DFT results

r²SCAN+rVV10 predicts that LiEuBi (space group Pnma) has an enthalpy of formation of -0.97 eV atom⁻¹.
r²SCAN+rVV10 predicts that KTl3CuCl5 (space group P-4m2, tetragonal) has an enthalpy of formation of -1.30 eV atom⁻¹.
r2SCAN predicts that ScCo2Si2 (space group P4/nmm, tetragonal) has an enthalpy of formation of -0.65 eV atom⁻¹.
r²SCAN+U gives KCoF3 (space group Pm-3m) an enthalpy of formation of -2.69 eV atom⁻¹.
r2SCAN gives HfZr2W6 (space group I41/amd, tetragonal) an enthalpy of formation of -0.14 eV atom⁻¹.
r2SCAN predicts that Pa2VO6 (space group C2/c) has an enthalpy of formation of -3.54 eV atom⁻¹.
r2SCAN predicts that YThMo2N6 (space group Imm2) has an enthalpy of formation of -1.12 eV atom⁻¹.
PBE predicts that LaSc2O4 (space group Cmcm, orthorhombic) has an enthalpy of formation of -3.30 eV atom⁻¹.
r2SCAN gives AlNb3O6 (space group R-3c) (no spin) an enthalpy of formation of -2.71 eV atom⁻¹.
PBE predicts that ZrCoSi3 (space group Cmmm, orthorhombic) has an enthalpy of formation of -0.66 eV atom⁻¹.
r²SCAN+rVV10 predicts that Eu2Bi2Te2S3 (space group P-3m1, trigonal) has an enthalpy of formation of -1.28 eV atom⁻¹.
r2SCAN gives Mg2Rh2Zn3Pb (space group P63/mmc) an enthalpy of formation of -0.21 eV atom⁻¹.